Calculated properties

- rhombohedral FeCoRuGe (iron cobalt ruthenium germanide) (No. 160): HISS (remark: doubtful: it includes the strain energy of another functional's geometry) total energy minus that of the P3m1 configuration in which 33% of pairs are unlike -15.62 meV atom⁻¹
- trigonal AlInBAs₃ (No. 156), P3m1 ordering, 50% unlike pairs: LAK (remark: doubtful: it includes the strain energy of another functional's geometry) total energy minus that of the P3m1 configuration in which 33% of pairs are unlike -33.90 meV atom⁻¹